Simulation summary

Formula & Symmetry & Functional & Remark & Lowest optical phonon at the zone centre (negative if imaginary) [cm⁻¹] \\
\hline
PdAuSn6 & R-3 & PBEsol & - & 34.12 \\
V2PtAuNi8 & P-4m2 & MACE-MPA-0 (machine-learned potential) & - & 63.08 \\
CaCoGe & P4/nmm & SevenNet-l3i5 (machine-learned potential) & doubtful: it relaxed to a cell whose proportions differ from the given one's by over 8% & 102.1 \\
Co2Ru2GeSi & P4mm & SevenNet-l3i5 (machine-learned potential) & - & 95.08 \\
Ta2Mn2Cr3Ru & Pmmm & MACE-MPA-0 (machine-learned potential) & - & 93.22 \\
AgAuGa8 & C222 & MACE-MPA-0 (machine-learned potential) & doubtful: it relaxed to a cell whose proportions differ from the given one's by over 8% & 20.47 \\
PtAl4Pb & P4/mmm & BEEF-vdW & - & 48.14 \\
Hf2V7C6 & P1 & PET-OMAD-S (machine-learned potential) & - & 127.6 \\
CoIn4 & Im-3m & HSE06 & - & 23.88 \\
Ga2SeS & P-6m2 & PET-OMAD-S+D3(BJ) (machine-learned potential) & - & 24.86 \\
LuCo & R-3m & PBEsol & - & 156.8 \\
BaMgAu & P4/nmm & WC & doubtful: it relaxed to a cell whose proportions differ from the given one's by over 8% & 53.89 \\